formula, system, functional, remark, isotropic hyperfine coupling constant of ¹⁷⁷Hf [MHz], ¹⁷⁷Hf dipolar HFC A_dip (A∥ = A_iso + 2A_dip) [MHz]
m-HfO2, "Nb incorporated on the Hf sublattice complexed with Al incorporated on the Hf sublattice, charge -1, spin 1/2, about C1 symmetry, nucleus: Hf with 7 O at 2.04 to 2.26 Å, 3.47 Å from the atom with the most spin", PBEsol on HSE06 geometries, hardly checked against measurements for such a metal; the isotropic part lacks core polarization, 8.91, -0.18